According to r²SCAN, H at the asymmetric 52.2° grain boundary (3 -4 0)/(2 -11 10) (Σ75) in fcc Rh (minimum-energy arrangement found, solute density 3.69 atoms nm⁻²) has a nearest-neighbor H-Rh distance (shortest) of 1.75 Å, a mean Bader charge QB per H impurity atom of -0.13 e and a ⟨V_Voronoi⟩ of solute H of 9.5 Å³.